formula; space group; method; remark; result
Pt2Mo-type MoNi2; Immm; LDA; -; "near-Fermi-level density of states (DOS, window half-width ≈ 0.2 eV) 0.717 states/eV per atom; ⟨vF⟩ 3.851 10⁵ m/s"
Na5H4Cl; Immm; SOGGA; doubtful; orientationally averaged effective hole mass (harmonic average) 1.661 m0